1. Rb2Pb2(CO3)3 (space group I213, #199): r2SCAN field gradient Vzz (Rb) -2.00 ×10²¹ V/m², field gradient's asymmetry (Rb) 0.00, quadrupole coupling size (Rb) 6.45 MHz, highest NQR line (Rb) 3.23 MHz, field gradient Vzz (Pb) 5.36 ×10²¹ V/m², field gradient's asymmetry (Pb) 0.00
2. YNi2Al (space group P63/mmc, #194): r2SCAN field gradient Vzz (Y) -7.77 ×10²¹ V/m², field gradient's asymmetry (Y) 0.00, field gradient Vzz (Ni) 2.87 ×10²¹ V/m², field gradient's asymmetry (Ni) 0.00, quadrupole coupling size (Ni) 11.3 MHz, highest NQR line (Ni) 5.63 MHz
3. Cs2Zn3RhF12 (space group R-3m, #166): r2SCAN field gradient Vzz (Cs) 0.68 ×10²¹ V/m², field gradient's asymmetry (Cs) 0.15, quadrupole coupling size (Cs) 0.056 MHz, highest NQR line (Cs) 0.012 MHz, field gradient Vzz (Zn) 7.71 ×10²¹ V/m², field gradient's asymmetry (Zn) 0.11
4. La2SbN (space group P4/nmm): r2SCAN+rVV10 field gradient Vzz (Sb) -0.75 ×10²¹ V/m², field gradient's asymmetry (Sb) 0.00, quadrupole coupling size (Sb) 9.84 MHz, highest NQR line (Sb) 2.95 MHz, field gradient Vzz (N) -1.32 ×10²¹ V/m², field gradient's asymmetry (N) 0.00
5. ZrCu3Al2 (space group P6/mmm, #191): r2SCAN field gradient Vzz (Zr) 5.02 ×10²¹ V/m², field gradient's asymmetry (Zr) 0.00, quadrupole coupling size (Zr) 21.4 MHz, highest NQR line (Zr) 6.41 MHz, field gradient Vzz (Cu) 3.08 ×10²¹ V/m², field gradient's asymmetry (Cu) 0.05
6. Cs3NaCe3Te8 (space group R-3m, #166): r2SCAN+rVV10 field gradient Vzz (Cs) -7.99 ×10²¹ V/m², field gradient's asymmetry (Cs) 0.80, quadrupole coupling size (Cs) 0.662 MHz, highest NQR line (Cs) 0.132 MHz, field gradient Vzz (Na) 0.173 ×10²¹ V/m², field gradient's asymmetry (Na) 0.00
7. CaAu (space group Pnma, #62): r2SCAN field gradient Vzz (Ca) -1.20 ×10²¹ V/m², field gradient's asymmetry (Ca) 0.75, quadrupole coupling size (Ca) 1.18 MHz, highest NQR line (Ca) 0.238 MHz
8. C11H18N4O5SZn (space group P-1, #2): r2SCAN+rVV10 field gradient Vzz (Zn) 6.16 ×10²¹ V/m², field gradient's asymmetry (Zn) 0.62, quadrupole coupling size (Zn) 18.2 MHz, highest NQR line (Zn) 5.12 MHz, field gradient Vzz (S) -2.54 ×10²¹ V/m², field gradient's asymmetry (S) 0.67
9. BaAu2Bi2 (space group P21/m): r2SCAN+rVV10 field gradient Vzz (Ba) -1.77 ×10²¹ V/m², field gradient's asymmetry (Ba) 0.83, quadrupole coupling size (Ba) 10.1 MHz, highest NQR line (Ba) 5.60 MHz
10. LiLuW2O8 (space group P2/c, #13): r2SCAN field gradient Vzz (Li) 0.09 ×10²¹ V/m², field gradient's asymmetry (Li) 0.83, quadrupole coupling size (Li) 0.087 MHz, highest NQR line (Li) 0.048 MHz, field gradient Vzz (Lu) 12.6 ×10²¹ V/m², field gradient's asymmetry (Lu) 0.72
11. Ag2SO4 (space group I-42m, #121): r2SCAN field gradient Vzz (Ag) 13.1 ×10²¹ V/m², field gradient's asymmetry (Ag) 0.00, field gradient Vzz (S) 0.056 ×10²¹ V/m², field gradient's asymmetry (S) 0.00, quadrupole coupling size (S) 0.095 MHz, highest NQR line (S) 0.047 MHz
12. SrLaGa (space group Pnma): r2SCAN field gradient Vzz (Sr) -1.48 ×10²¹ V/m², field gradient's asymmetry (Sr) 0.64, quadrupole coupling size (Sr) 10.9 MHz, highest NQR line (Sr) 1.75 MHz, field gradient Vzz (La) 7.56 ×10²¹ V/m², field gradient's asymmetry (La) 0.24